Calculated properties

(111) face of silicon capped with bromine atoms, reaction H(g) + Br* → HBr(g) (abstraction by a radical) at a surface Si atom, in-plane supercell area 1.15 nm² by HSE06-D3(BJ)//r2SCAN+rVV10 with a CCSD(T) cluster correction (remark: not checked against measurements) -> reaction energy after desorption of the gaseous product, relative to the separated reactants -0.37 eV, product-complex energy relative to the separated reactants (products adsorbed, not yet desorbed) -0.66 eV, energy cost of desorbing the gaseous product from the surface 0.29 eV
clean W(110) surface, reaction WCl5 → WCl4* + Cl* at a full inhibitor layer of bis(dimethylamino)dimethylsilane (bound by SiMe2(NMe2)2 → SiC4H12N* + C2H6N*; 1.3 per nm²), less one molecule per cell,, in-plane cell area 1.48 nm² by rev-vdW-DF2//r2SCAN+rVV10 (remark: not checked against measurements; other bonds change too) -> reaction energy before product desorption, relative to the separated reactants -6.93 eV
non-crystalline Si3N4 with 4.3 surface NH2 and 4.3 surface NH per square nanometer, reaction CHO2* + H2O → HCOOH + OH* at a full inhibitor layer of HCOOH (bound by HCOOH + NH2* → CHO2* + NH3; 4.3 per nm²), in-plane cell area 1.16 nm² by r2SCAN+rVV10 (remark: its edge-sharing tetrahedra may be unusually reactive; one patch of a glass that a learned potential made; the slab has a lower form) -> d(O–Si) of the new bond in the product 1.64 Å
amorphous indium gallium zinc oxide with an atomic ratio of In:Ga:Zn = 2:2:1, In atom (bonded to 7 O; to 6 O without the defect; 2.81 Å from the defect) at interstitial H (charge -1; as a hydroxyl; nearest metals Zn at 2.4 Å, In at 2.7 Å, In at 2.8 Å, Ga at 2.9 Å and In at 3.1 Å) by LAK on r2SCAN geometries (remark: such values missed their lab check, which had only other elements; a learned potential made the glass; metals trap two of the electrons, and in HSE06 such forms are almost never as stable as charge +1) -> indium-115 quadrupolar coupling C_Q 157 MHz